Formula & System & Theory & Remark & Result \\
\hline
gaseous Ru(CO)2(PF3)⁺ & doublet, cation of: dicarbonyl(trifluorophosphine)ruthenium & ωB97X-D3(BJ) & - & zero-point energy 0.761 eV \\
C_B in free-standing monolayer h-BN & - & DFT-HSE06 & such values missed their lab check & transition level above valence band (+1/0) 3.02 eV; transition level relative to the vacuum level (+1/0) -3.54 eV; transition level above valence band (0/-1) 5.86 eV; transition level relative to the vacuum level (0/-1) -0.71 eV \\